Calculated properties

compound & symmetry & method & remark & alloy formation enthalpy from the Cmmm parent compounds CsK$_{3}$Cl$_{4}$ and CsLi$_{3}$Cl$_{4}$ [meV atom⁻¹] \\
\hline
CsKLi$_{2}$Cl$_{4}$ & Cmmm, #65 & r2SCAN meta-GGA & doubtful: the cell and its end members may not have kept one structure & 114.7 \\
CsK2LiCl4 & Cmmm & MACE-MPA-0 (machine-learned potential) & doubtful: the cell and its end members may not have kept one structure & -0.192 \\